formula & system & theory & remark & electronic energy of the transition state relative to the separated reactants (Si-O forms and Si-Br breaks) [kJ/mol] \\
\hline
aqueous-phase Si–Br bond cleavage by H2O in a Si(SiH₃)₃–Br cluster representing silicon after halogen etching & no further explicit waters, etchant at 1 mol/L, direct path with no adduct & ωB97M-V/SMD//B3LYP-D4 & this method missed its lab check; no saddle was found, so a constrained structure stands in for it & 70.2 \\